{"formula": "triclinic C9H14ClNO4S2", "sg": "P-1", "xc": "r2SCAN+rVV10", "shear modulus [GPa]": 7.7, "E-modulus [GPa]": 19.4, "Poisson coefficient": 0.25, "density [g/cm3]": 1.68, "bulk modulus [GPa]": 12.2, "universal elastic anisotropy index": 1.7}
{"formula": "cubic Mn2TaAl", "sg": "Fm-3m", "xc": "r²SCAN", "shear modulus [GPa]": 75.1, "E-modulus [GPa]": 184, "Poisson coefficient": 0.23, "density [g/cm3]": 9.10, "bulk modulus [GPa]": 112, "universal elastic anisotropy index": 1.1}